DFT-PBEsol run on ZrVC2 (P4/mmm), -1.5% equibiaxial strain in (001) finished: strain perpendicular to the (001) plane = 0.637 %
DFT-PBEsol run on Ba2SeS (P4/mmm), +1.2% equibiaxial strain in (001) finished: strain perpendicular to the (001) plane = -0.352 %
DFT-PBE run on L10 PtZn (P4/mmm), +1% equibiaxial strain in (001) finished: strain perpendicular to the (001) plane = -1.564 %
DFT-PBEsol run on Ba2TiRuO6 (P4/mmm), -1.5% equibiaxial strain in (001) finished: strain perpendicular to the (001) plane = 1.083 %
DFT-PBE run on CuO (P42/mmc), -4.5% equibiaxial strain in (001) (remark: doubtful) finished: strain perpendicular to the (001) plane = 3.582 %
DFT-PBEsol run on Sr2HfTiO6 (I4/m), +3.6% equibiaxial strain in (001) finished: strain perpendicular to the (001) plane = -1.892 %
DFT-PBEsol run on FeCo3 (P4/mmm), -1% equibiaxial strain in (001) finished: strain perpendicular to the (001) plane = 1.186 %
DFT-PBEsol run on BaTiO3 (Amm2), -2.4% equibiaxial strain in (001) finished: strain perpendicular to the (001) plane = 1.426 %
DFT-PBE run on Sr2TiRuO6 (I4/m), +1.6% equibiaxial strain in (001) finished: strain perpendicular to the (001) plane = -1.110 %
DFT-PBE run on CuCo7 (P4/mmm), -1% biaxial strain in the (001) plane finished: strain perpendicular to the (001) plane = 1.237 %
DFT-PBE run on Fe2Co3Ni3 (P-4m2), -1% equibiaxial strain in (001) finished: strain perpendicular to the (001) plane = 1.189 %
DFT-PBEsol run on Ga7As6Sb (I-4m2), -1.6% equibiaxial strain in (001) finished: strain perpendicular to the (001) plane = 1.435 %
DFT-PBEsol run on Mn2CoNi (Pmmm), +1% biaxial strain in the (001) plane finished: strain perpendicular to the (001) plane = -0.513 %
DFT-PBEsol run on Hf2Ti2VN5 (I4/mmm), +1% equibiaxial strain in (001) finished: strain perpendicular to the (001) plane = -0.398 %
DFT-PBEsol run on IrMn (P4/mmm), -2.4% equibiaxial strain in (001) finished: strain perpendicular to the (001) plane = 1.989 %
DFT-PBE run on HfZrGeSiO8 (I-4), +0.8% equibiaxial strain in (001) finished: strain perpendicular to the (001) plane = -0.713 %